Simulation summary

r2SCAN on r2SCAN+rVV10 geometries gives a surface Ni atom (bonded to 6 Al and 4 Ni, and to Sn of the adsorbate; 0.2 Å below the adsorbate-free surface's top heavy atom) beside intact adsorbed SnCl4 on clean (110)-oriented NiAl surface (adsorbed at an areal density of 1.08/nm²) (remark: partly dissociated, with a bond stretched by over 18%; at best metastable, as a reacted form is lower) a Bader atomic charge q(Ni) in the electronic ground state of -2.00 e and a Ni Bader charge (core-hole state, incl. hole charge) of -1.24 e. r2SCAN on r2SCAN+rVV10 geometries predicts that a surface Ni atom (bonded to 4 Si, and to 2 C of the adsorbate; 0.2 Å above the adsorbate-free surface's top heavy atom) beside reacted MgCp2 (split into C5H5Mg (on Ni) and C5H5 (on Ni and Si)) on pristine (010) facet of Pnma NiSi (smallest lattice constant b) (adsorbed at an areal density of 0.89/nm²) (remark: the thin slab distorts; the surface is metastable, as it has a lower form; other products may be lower) has a Bader atomic charge q(Ni) in the electronic ground state of -0.39 e and a Ni Bader charge (core-hole state, incl. hole charge) of -0.03 e.